DFT results

* Y segregant at the coincidence interface between Cu(111) and β-Si3N4(0001), solute on the most compressed Cu site, one per 0.50 nm², 9:1 cell match, 0° rotation, Si3N4 strain -0.3% and -0.3%: DFT-r2SCAN (remark: not checked against measurements; an idealized interface, with no sites tried inside the Si3N4) E_seg relative to a substitutional site in bulk Cu (negative if bound) 0.47 eV
* La solute at the Σ5(310)[001] STGB in fcc Cu, solute at the Cu site with the most free volume, 1 atom per 0.81 nm²: DFT-r2SCAN (remark: this method missed its lab check) E_seg relative to a substitutional site in bulk Cu (negative if bound) -2.64 eV
* As at the coincidence interface of Cu(111) with bcc Ta(110), substituting on the most open Cu site, one solute atom per 0.78 nm², matched at 14:10 surface cells, rotated by 10.2°, Ta strained by 3.1% and -2.7%: DFT-r2SCAN (remark: not checked against measurements; an idealized interface, with no sites tried inside the Ta) E_seg relative to a substitutional site in bulk Cu (negative if bound) -0.63 eV
* Ta segregated to the coincidence interface between Cu(111) and C-terminated 3C-SiC(-1-1-1), solute coverage 1 atom per 0.72 nm², 13:9 coincidence cell, 13.9° rotation, SiC strained -1.4% and -1.4%: DFT-PBEsol (remark: not checked against measurements; an idealized interface, with no sites tried inside the SiC) energy change on moving the solute from a substitutional site in bulk Cu to the most stable segregation site -1.67 eV
* interfacial P at coincident Cu(111)/w-AlN(000-1) (N-terminated), solute coverage 1 atom per 0.72 nm², 13:9 coincidence cell, 13.9° rotation, AlN strained -2.2% and -2.2%: RPBE (remark: not checked against measurements; an idealized interface, with no sites tried inside the AlN; the cell's two interfaces act on each other across the thin layer) energy change on moving the solute from a substitutional site in bulk Cu to the most stable segregation site -0.42 eV